Computed values

| crystal | system | method | remark | result |
|---|---|---|---|---|
| bare TiN(100) | ordered monolayer of the carboxylic acid C13H23F3O2 (R-COOH → RCOO* + ½ H2, R = 12,12,12-trifluorododecyl) | rev-vdW-DF2 | this kind of calculation missed its lab check | packing density with the lowest energy per molecule (out of 3.2, 3.74 and 4.48) 4.48 molecules/nm² |
| H interstitial near the SiO2–Si(111) interface | 0.8 Å on the Si side of interface 1, coordinated by 2 Si at charge +1 and by 1 Si at charge -1 | HSE06 | one site in one model; a metastable level; this method missed its lab check | vertical level above valence band of Si (charge 0 to +1) 0.78 eV; relaxation energy after the vertical transition (charge 0 to +1) 0.28 eV; mass-weighted displacement ΔQ between the charge states (+1/0) 2.2 amu^½ Å |
| 4H-silicon carbide | chlorine–scandium defect pair (Cl_{C}–Sc_{Si}), 4H polytype, charge +1, spin 1/2, on the quasi-cubic site of C and the quasi-cubic site of Si, about Cs symmetry, nucleus: Cl with 3 Si at 2.24 to 2.53 Å and 1 Sc at 2.49 Å, part of the defect, 2.53 Å from the atom with the most spin | PBEsol on HSE06 geometries | the sign means little, as η is near 1 | quadrupole coupling eQVzz/h of ³⁵Cl 14.7 MHz |
| amorphous oxide of In and Zn in the atomic ratio 1:5 | O atom (bonded to 4 Zn; 3.89 Å from the defect) at interstitial H (charge -1; as a hydroxyl; nearest metals Zn at 2.4 Å, Zn at 2.5 Å, Zn at 2.7 Å, Zn at 2.8 Å and In at 2.8 Å) | r2SCAN | not checked against measurements; a learned potential made the glass; it may ionize in a larger cell; metals trap two of the electrons, and in HSE06 such forms are almost never as stable as charge +1; includes a lasting rearrangement of the glass; without the cell's charged background, about 0.2 eV higher per unit of positive charge; with the core hole its sign may differ | initial-state O 1s binding-energy shift (relative to its element's mean in the defect-free film) -0.01 eV; initial-state O 1s binding-energy shift (relative to the same atom without the defect) 0.15 eV |